Computed values

We ran r²SCAN ΔSCF on a Zn atom (neighbours O at 1.93, 2.02, 2.02 and 2.03 Å; nearest metal In at 2.94 Å; 2.39 Å from the defect) at an O vacancy (charge +2; the missing O was bonded to 2 Ga and 1 Zn; nearest metals Ga at 2.3 Å, Zn at 2.4 Å, Ga at 2.4 Å, Ga at 3.1 Å and In at 3.5 Å) in amorphous InGaZnO4 (remark: not checked against measurements; a learned potential made the glass; without the cell's charged background, about 0.2 eV higher per unit of positive charge) and found that its Zn 2p core-level binding energy shift relative to the Zn average in the defect-free film is 0.45 eV.